First-principles data

HSE06 hybrid DFT run on O vacancy next to 2 substitutional N on 2 neighboring O sites, near the interface of amorphous HfO2 on amorphous SiO2, 1.2 Å into the a-HfO2 from interface 1 (remark: one site in one model; a nearby site is lower; a lower state of another sort isn't counted; this method missed its lab check) finished: (0/-1) charge transition level above the VBM of amorphous HfO2 = 4.25 eV